Ni2Ge in P63/mmc, (11-20) surface, 4.0 Å film / MACE-MPA-0 (machine-learned potential) / γ_surf: 1.29 J/m²
manganese monogermanide (001) surface in #198, 4.8 Å thick / MACE-MPA-0 (machine-learned potential) / γ_surf: 1.12 J/m²
IrPtSi2 (010) surface in #11, 5.4 Å thick / PBE / γ_surf: 1.80 J/m²
Ti3CN2 in P-3m1, (10-10) surface, 10.4 Å film / revPBE (remark: doubtful: it includes the strain energy of another functional's geometry) / γ_surf: 2.97 J/m²